First-principles data

With GGA-PBEsol, we obtain for substitutional Ti on the Hf site in the TiN(111)/orthorhombic Hf0.5Zr0.5O2/TiN(111) stack with 5.6 extra O atoms per nm² (interface 1, orthorhombic Hf0.5Zr0.5O2 side, 3.0 Å from the electrode's outermost atomic plane, site with 7 bonds to O, sheet density 6.3×10¹³ cm⁻²) (remark: one site in one model) a number of Bader electrons that the electrode gains from the defect of -0.37 and a Bader charge of the Ti atom of 1.75 e.